## a shorted capacitor of tetragonal (P4mm) KNbO3 (001) between TiC(001) electrodes, 17 cation planes thick, ending in NbO2, rock-salt TiC strained to fit the film, abrupt single-domain model, at the interface that the polarization points toward
r2SCAN+rVV10 results
remark: not checked against measurements; the electrode is strained by up to 8.1%
surface density of contacts between the film's Nb and the electrode's Ti: 25.4 per nm²
minimum Nb(film)–Ti(electrode) interatomic distance d_min: 3.00 Å
average Nb–Ti contact length (Nb in the film, Ti in the electrode): 3.00 Å